First-principles data

When NaLi4LuSi2O8 (space group Pbcm) is calculated with r2SCAN meta-GGA, the ρ is 4.10 g/cc, the energy above the convex hull of competing phases is 14 meV atom⁻¹ and the energy of cohesion is 5.56 eV/atom. When LiTcB$_{4}$ (space group Immm) is calculated with r2SCAN meta-GGA, the ρ is 5.06 g/cc, the energy above the convex hull of competing phases is 89 meV atom⁻¹, the energy of cohesion is 5.70 eV/atom and the total density of states (TDOS) at E$_{F}$ is 0.14 per eV per atom. When K$_{2}$Ti(OH)$_{6}$ (space group R$\bar{3}$) is calculated with r2SCAN meta-GGA, the ρ is 2.57 g/cc, the energy above the convex hull of competing phases is 6 meV atom⁻¹ and the energy of cohesion is 4.21 eV/atom. When Sr$_{2}$PbO$_{3}$ (space group Immm) is calculated with r2SCAN+rVV10, the ρ is 6.96 g/cc, the energy above the convex hull of competing phases is 38 meV atom⁻¹ and the energy of cohesion is 5.00 eV/atom. When SbPTe$_{3}$ (space group R3m) is calculated with r2SCAN+rVV10, the ρ is 6.07 g/cc, the energy above the convex hull of competing phases is 118 meV atom⁻¹ and the energy of cohesion is 2.72 eV/atom. We ran DFT (PBE) on yttrium monotelluride (space group P6$_{3}$/mmc) and found that its ρ is 6.06 g/cc, its energy above the convex hull of competing phases is 16 meV atom⁻¹, its energy of cohesion is 4.64 eV/atom and its total density of states (TDOS) at E$_{F}$ is 0.76 per eV per atom. We ran HSE06 hybrid DFT on LiYC (space group P$\bar{6}$m2) and found that its ρ is 4.44 g/cc and its energy above the convex hull of competing phases is 400 meV atom⁻¹. When Rb3CuTiSe4 (space group P2/c) is calculated with r2SCAN meta-GGA, the ρ is 3.80 g/cc, the energy above the convex hull of competing phases is 33 meV atom⁻¹ and the energy of cohesion is 3.59 eV/atom. When LiSmHoAl (space group F-43m) is calculated with r2SCAN meta-GGA, the ρ is 5.86 g/cc, the energy above the convex hull of competing phases is 6 meV atom⁻¹ and the total density of states (TDOS) at E$_{F}$ is 0.69 per eV per atom. When SrLaPt$_{2}$Si$_{2}$ (space group Imm2) is calculated with r2SCAN meta-GGA, the ρ is 8.31 g/cc, the energy of cohesion is 5.51 eV/atom and the total density of states (TDOS) at E$_{F}$ is 0.563 per eV per atom. When Bi$_{2}$Te (space group P$\bar{3}$m1) is calculated with DFT (PBEsol), the ρ is 8.91 g/cc and the total density of states (TDOS) at E$_{F}$ is 0.05 per eV per atom. When RbTaOCl$_{4}$ (space group Pmn2$_{1}$) is calculated with r2SCAN+rVV10, the ρ is 4.14 g/cc, the energy above the convex hull of competing phases is 14 meV atom⁻¹ and the energy of cohesion is 4.65 eV/atom. We ran r2SCAN+rVV10 on CaGaSi (space group P-6m2) and found that its ρ is 3.61 g/cc, its energy above the convex hull of competing phases is 0 meV atom⁻¹, its energy of cohesion is 3.90 eV/atom and its total density of states (TDOS) at E$_{F}$ is 0.28 per eV per atom. When Rb3GaTe3 (space group P63/m) is calculated with r2SCAN meta-GGA, the ρ is 3.37 g/cc, the energy above the convex hull of competing phases is 53 meV atom⁻¹ and the energy of cohesion is 2.71 eV/atom. When silver(I) metaphosphate (space group P2$_{1}$2$_{1}$2$_{1}$) is calculated with r2SCAN+rVV10, the ρ is 4.47 g/cc, the energy above the convex hull of competing phases is 46 meV atom⁻¹ and the energy of cohesion is 4.74 eV/atom. When CaPdP (space group P$\bar{6}$m2) is calculated with DFT (PBEsol), the ρ is 5.08 g/cc and the total density of states (TDOS) at E$_{F}$ is 0.44 per eV per atom.